Calculated properties

PET-MAD-S 1.6 (machine-learned potential) run on RuCuAl₄ in P2₁/m, ε_[001] = +1.5%, uniaxial finished: ΔE vs. the undeformed cell = 1.514 meV per atom, uniaxial stress (+ tensile, − compressive) = 2.122 GPa
PBE run on 33R-SiC, ε_[11̄00] = +0.5%, uniaxial finished: ΔE vs. the undeformed cell = 0.375 meV per atom, uniaxial stress (+ tensile, − compressive) = 2.274 GPa
PBE run on InGaPAs in P3m1, +3.6% shear, axes [11̄00] and [112̄0] finished: ΔE vs. the undeformed cell = 3.109 meV per atom, shear stress component = 1.132 GPa
LDA run on ScAl₅N₆ in R3, +3% biaxial strain in (112̄0), no Poisson relaxation finished: ΔE vs. the undeformed cell = 24.37 meV per atom, average in-plane stress (tensile positive) = 11.65 GPa
LDA run on InGaAl₂O₆ in R3, -3.6% equibiaxial strain in (101̄0) finished: ΔE vs. the undeformed cell = 32.10 meV per atom, average in-plane stress (tensile positive) = -15.39 GPa
PBE run on InS, sheet, +4.5% uniaxial strain along a shortest lattice vector finished: ΔE vs. the undeformed cell = 9.894 meV per atom, uniaxial membrane stress (negative in compression) = 2.071 N/m
SCAN run on ordered Si₀.₅Ge₀.₅ in P3m1, ε_[0001] = +1.5%, uniaxial finished: ΔE vs. the undeformed cell = 3.249 meV per atom, uniaxial stress (+ tensile, − compressive) = 2.910 GPa
rigid-ion Morse (force field) run on Mg₂SnSiO₆ in R3, +3% strain along [0001], no Poisson relaxation finished: ΔE vs. the undeformed cell = 6.942 meV per atom, uniaxial stress (+ tensile, − compressive) = 6.946 GPa
PBEsol run on InBP₂ in R3m, +2.4% equibiaxial strain in (0001) finished: ΔE vs. the undeformed cell = 8.660 meV per atom, average in-plane stress (tensile positive) = 3.328 GPa
PBE run on SnSi₅Ge₆ in Cm, ε_[100] = -1.2%, uniaxial finished: ΔE vs. the undeformed cell = 1.532 meV per atom, uniaxial stress (+ tensile, − compressive) = -1.701 GPa
MACE-MPA-0 (machine-learned potential) run on layered LiCoO₂, +1% equibiaxial strain in (0001) finished: ΔE vs. the undeformed cell = 1.829 meV per atom, average in-plane stress (tensile positive) = 3.341 GPa
Stillinger-Weber (force field) run on WMoS₂Se₂, 2D form, biaxial in-plane strain ε = +0.8% finished: ΔE vs. the undeformed cell = 1.656 meV per atom, mean in-plane 2D stress (positive = tensile) = 1.090 N/m
PBE+D3 run on wurtzite GaP in P63mc, +1.5% biaxial strain in the (0001) plane finished: ΔE vs. the undeformed cell = 5.496 meV per atom, average in-plane stress (tensile positive) = 2.735 GPa
MACE-MPA-0 (machine-learned potential) run on FeSb2 in Pnnm, -2.25% biaxial strain in the (010) plane finished: ΔE vs. the undeformed cell = 13.39 meV per atom, average in-plane stress (tensile positive) = -4.916 GPa
PET-OMat-S+D3(BJ) (machine-learned potential) run on SiO2 in P6222, -3% biaxial strain in the (0001) plane finished: ΔE vs. the undeformed cell = 10.73 meV per atom, average in-plane stress (tensile positive) = -4.098 GPa
PBE+D3(BJ) run on TaW3Se8 in Pmm2, +1.5% biaxial strain in the (010) plane finished: ΔE vs. the undeformed cell = 6.190 meV per atom, average in-plane stress (tensile positive) = 3.229 GPa